Computed values

Sr$_{2}$PdIn$_{2}$ intermetallic (space group C2/m, monoclinic) by r2SCAN+SOC => DOS near E$_{F}$ (about ±0.2 eV) 0.566 states/eV per atom
Co$_{2}$RhNi$_{2}$Al$_{5}$ intermetallic (space group Amm2, orthorhombic) by DFT-r2SCAN => average volume per atom 11.9 Å^3/atom
V$_{7}$Sn intermetallic (space group I4/mmm, tetragonal) by DFT-r2SCAN => cell parameter a 4.304 angstrom, lattice parameter c 12.28 angstrom
NbTi$_{4}$C$_{3}$N$_{2}$ (space group R-3m, rhombohedral), point defect Vac$_{Nb}^{0}$, 40-atom host supercell, chemical potentials taken from the elemental phases by r2SCAN+SOC (remark: doubtful: it includes the strain energy of another functional's geometry) => formation energy E$_{f}$ 5.73 eV
NiCu5 (space group P-3m1), (11-20) surface, 6.3 Å film by MEAM (force field) => surface energy γ 1.49 J/m²
manganese zinc oxide (MnZn$_{2}$O$_{3}$) (space group Cc, monoclinic), point defect H$_{i}^{0}$, supercell size: 36 atoms by r2SCAN+rVV10 => calculated largest eigenvalue gap in the neighborhood of the Fermi level 0.258 eV, calculated E$_{gap}$ (HOMO-LUMO) 0.000 eV
Ti$_{2}$Hf$_{2}$Se$_{7}$Te, two-dimensional crystal by DFT-r2SCAN => cell parameter a 3.692 angstrom, lattice parameter b 12.84 angstrom, out-of-plane distance between the outermost atoms 3.449 angstrom
Cd$_{2}$Si$_{2}$PAs$_{3}$ (space group C2, monoclinic) by DFT-HSE06 => calculated band-gap energy 1.77 eV
hafnium cobalt silicide (HfCoSi$_{2}$) (space group Cmcm, orthorhombic), (001) face, 7.8-Å-thick slab by DFT (LDA) => work function φ 4.59 eV
NbNi$_{2}$ intermetallic (space group I4/mmm, tetragonal), (001) face, 3.9-Å-thick slab by DFT (LDA) (remark: doubtful: it includes the strain energy of another functional's geometry) => surface energy γ 2.91 J/m²
PbCO$_{2}$Cl (space group C2/m, monoclinic), point defect Te$_{Cl}$, 1 out of 8 by DD-RSH-CAM (remark: doubtful) => calculated largest eigenvalue gap in the neighborhood of the Fermi level 2.116 eV
WMo$_{2}$Al$_{8}$ intermetallic (space group C2/m, monoclinic) by DFT-HSE06 => DOS near E$_{F}$ (about ±0.4 eV) 0.093 states/eV per atom
AsTe$_{2}$ (space group P2$_{1}$, monoclinic), point defect Vac$_{Te}^{0}$ (site 1 of 4), supercell size: 36 atoms by rVV10 => DOS near E$_{F}$ (about ±0.4 eV) 0.364 states/eV per atom
yttrium zirconium arsenide (Y$_{2}$ZrAs$_{3}$) (space group I4/mmm, tetragonal), (110) face, 8.4-Å-thick slab by DFT-HSE06 => work function φ 3.45 eV
rubidium sodium iridium bromide (Rb$_{2}$NaIrBr$_{6}$) (space group P-3m1, trigonal), (11-20) face, 11.0-Å-thick slab by DFT-HSE06 => average distance from each atom to its closest neighbor 2.723 angstrom, vertical distance between the film's topmost and bottommost nuclei 10.90 angstrom, smallest interatomic separation 2.492 angstrom
thallium iron sulfide (TlFeS$_{2}$) (space group C2/m, monoclinic), point defect Tl$_{i}^{0}$, supercell size: 32 atoms by PBEsol+DMFT => largest screened d-shell local moment in the paramagnetic phase 1.857 Bohr magnetons, largest instantaneous d-shell moment m$_{inst}$ 2.452 Bohr magnetons
Sc$_{3}$NiZn$_{2}$ intermetallic (space group P4/mmm, tetragonal) by DFT-PBEsol => c$_{33}$ 121.5 GPa, c$_{44}$ 59.01 GPa, Poisson's ratio ν$_{H}$ in the Hill approximation 0.300, longitudinal acoustic velocity (polycrystalline average) 5.349 km s⁻¹, isotropic aggregate V$_{S}$ 2.858 km s⁻¹, Θ$_{D}$ (elastic) 369.6 K
AgAlO2 (space group Pna21), In substituting for Ag, 1 in 8 by optB86b-vdW (remark: doubtful: it includes the strain energy of another functional's geometry) => substitutional energy -0.83 eV
hafnium cobalt silicide (HfCoSi) (space group I4/mmm, tetragonal) by DFT-r2SCAN => DOS near E$_{F}$ (about ±0.2 eV) 0.551 states/eV per atom
VFe$_{2}$Zn$_{3}$ intermetallic (space group P4/mmm, tetragonal) by DFT-HSE06 => DOS near E$_{F}$ (about ±0.4 eV) 0.414 states/eV per atom, near-E$_{F}$ spin polarization -31.54 %, largest atomic spin magnetic moment 3.186 Bohr magnetons
EuZnAl$_{3}$ intermetallic (space group F222, orthorhombic) by DFT-r2SCAN => average volume per atom 20.3 Å^3/atom
potassium cobalt sulfide (K$_{2}$CoS$_{2}$) (space group Ibam, orthorhombic) by PBEsol+DMFT (remark: not the ground state) => largest screened d-shell local moment in the paramagnetic phase 2.823 Bohr magnetons, largest instantaneous d-shell moment m$_{inst}$ 2.860 Bohr magnetons
Al$_{2}$GaPSb$_{2}$ (space group Cm, monoclinic), (010) face, 4.2-Å-thick slab by r2SCAN+D3(BJ)-ATM => calculated lowest direct bandgap 1.892 eV
CoAuIn$_{3}$ intermetallic (space group P3m1, trigonal), point defect Sn$_{In}$ (9-fold site), 1 out of 18 by DFT-r2SCAN => substitutional energy 0.25 eV
indium gallium tungsten oxide (InGaWO$_{6}$) (space group P-42$_{1}$m, tetragonal), (100) face, 7.0-Å-thick slab by HISS+SOC (remark: doubtful: the cells may differ in a second way, such as a distortion that only some of them made, so their differences needn't come from the stated change) => calculated band-gap energy 4.74 eV
AgCu$_{2}$Al$_{4}$ intermetallic (space group Fmm2, orthorhombic) by DFT-PBEsol => calculated band-gap energy 0.00 eV
indium gallium aluminum antimonide (InGa$_{2}$Al$_{3}$Sb$_{6}$) (space group Cm, monoclinic), point defect Hg$_{Ga}$ (site 2 of 2), 1 out of 6 by DFT-HSE06 (remark: doubtful: it includes the strain energy of another functional's geometry) => substitutional energy 1.21 eV
hafnium tin sulfide (Hf$_{2}$SnS$_{6}$), point defect Vac$_{Hf}^{0}$ in a sheet, supercell size: 36 atoms by DFT-PBEsol => IP 6.39 eV
TiHf$_{3}$S$_{4}$Se$_{4}$ (space group P-3m1, trigonal), point defect Hf$_{i}^{0}$, supercell size: 36 atoms by r2SCAN+rVV10 => calculated E$_{gap}$ (HOMO-LUMO) 0.000 eV
TaIr (space group I41/amd), Ti substituting for Ta, 1 in 18 by DFT-HSE06 => substitutional energy -0.58 eV
Y$_{3}$Rh$_{2}$NiIn$_{3}$ intermetallic (space group P-62m, hexagonal), (10-10) face, 12.8-Å-thick slab by DFT-PBEsol => work function φ 3.42 eV
Bi$_{3}$Pt$_{4}$SbAs$_{4}$ (space group R3, rhombohedral) by TPSS (remark: doubtful: it includes the strain energy of another functional's geometry) => formation energy referenced to the P213 phases of PtSbAs and PtBiAs 5.298 meV atom⁻¹